DFT results

Calculations on neutral H at an interstitial site in manganese zinc iron oxide MnZnFe4O8 in F-43m, cubic (vs. pure elements, 28 atoms/cell) with r2SCAN (remark: doubtful) yield a formation energy of 0.29 eV.